First-principles data

baddeleyite-type HfO2, scandium-for-hafnium substitution paired with a silicon-for-hafnium substitution, charge 0, spin 1/2, about C1 symmetry, nucleus: Hf with 7 O at 2.05 to 2.24 Å, 3.1 Å from the atom with the most spin
functional: PBEsol on HSE06 geometries
remark: a lower, rearranged state exists
atomic spin population (Voronoi partitioning): -0.003 electrons

4H-SiC (P63mc), Ca on Si's site, 4H polytype, charge +1, spin 3/2, on the quasi-cubic site of Si, about Cs symmetry, nucleus: C with 3 Si at 1.83 to 1.85 Å and 1 Ca at 2.24 Å, 3.65 Å from the atom with the most spin, mean of 2 alike
functional: r2SCAN on HSE06 geometries
remark: a state with opposed spins is lower; the ground state is unsure
atomic spin population (Voronoi partitioning): 0.410 electrons